Calculations on a nearest-neighbor Y_Hf–Si_Hf pair in baddeleyite-type hafnia (charge -1, C1 symmetry) with RPBE at r2SCAN's lattice (remark: the structure may be metastable in r2SCAN) yield an interatomic distance d_Si–O from the defect Si, averaged over 3 adjacent O atoms of 1.666 Å.